Simulation summary

Q: What does HSE06 give for rhombohedral CuIF$_6$ [R$\bar{3}$, #148]?
A: The theoretical VBM–CBM gap is 1.19 eV.